Task: estimate the DFT (r2SCAN) result for 1T-VS$_{2}$ (P-3m1, #164) (uniaxial strain ε = +2.4% along [11-20]).
Answer: density of states within about 0.2 eV of the Fermi energy 0.348 states/eV per atom, ⟨v$_{F}$⟩ 1.461 10⁵ m/s, spin polarization around the Fermi energy 86.96 % and largest single-site spin moment (m$_{max}$) 1.126 μ_B

Task: estimate the r²SCAN+SOC result for TiAlSi (Cmcm, #63) (using the TiGaSi cell parameters).
Answer: density of states within about 0.2 eV of the Fermi energy 0.491 states/eV per atom

Task: estimate the GAM result for D022 VPd$_{3}$ (sheared by +1.5% between the [100] and [001] axes).
Answer: density of states within about 0.2 eV of the Fermi energy 1.129 states/eV per atom, ⟨v$_{F}$⟩ 2.503 10⁵ m/s, spin polarization around the Fermi energy 44.19 % and largest single-site spin moment (m$_{max}$) 1.896 μ_B

Q: What does DFT (r2SCAN) give for MnFe$_{2}$Al$_{3}$ (P4/mmm, #123) (under 8 GPa pressure)?
A: The density of states within about 0.2 eV of the Fermi energy is 0.789 states/eV per atom, the spin polarization around the Fermi energy is -67.17 % and the largest single-site spin moment (m$_{max}$) is 2.690 μ_B.

Task: estimate the rSCAN result for Nb$_{2}$VAu (P4/mmm, #123).
Answer: density of states within about 0.2 eV of the Fermi energy 0.859 states/eV per atom and ⟨v$_{F}$⟩ 3.934 10⁵ m/s

Q: What does hybrid DFT (HSE06) give for Sc$_{2}$TiInO (P4/mmm, #123)?
A: The density of states within about 0.2 eV of the Fermi energy is 0.466 states/eV per atom, the spin polarization around the Fermi energy is -6.61 %, the Voigt–Reuss–Hill shear modulus is 62.38 GPa, the Young's modulus (Voigt–Reuss–Hill average) is 156.3 GPa, the C$_{11}$ is 186.1 GPa and the C$_{12}$ is 37.14 GPa.

Q: What does DFT (PBEsol) give for InGa$_{3}$N$_{3}$Sb (P3m1, #156)?
A: The density of states within about 0.2 eV of the Fermi energy is 0.174 states/eV per atom.

Task: estimate the hybrid DFT (HSE06) result for Zr2As (I4/mmm) (+2% uniaxial strain along [001], other dimensions held).
Answer: density of states within about 0.2 eV of the Fermi energy 0.463 states/eV per atom, strain energy per atom 5.850 meV per atom and σ$_{uniaxial}$ (tensile > 0) 4.905 GPa